DFT results

When the reaction 1/2 [Cu(iPr-amd)]2(g) + 1/2 H2O2(g) → Cu(s) + CH3CH(CH3)NC(CH3)NC(CH3)CH3(g) + H2O(g) (iPr-amd: N,N'-diisopropylacetamidinate) is calculated with rev-vdW-DF2 (remark: this method missed its lab check, putting depositions too far uphill), the electronic energy change of the reaction, ΔE is -1.21 eV, the Gibbs free energy change at 200 °C for gaseous reactants and products each at 1 bar is -2.21 eV, the Gibbs free energy change at 300 °C for gaseous reactants and products each at 1 bar is -2.40 eV and the Gibbs free energy change at 400 °C for gaseous reactants and products each at 1 bar is -2.59 eV.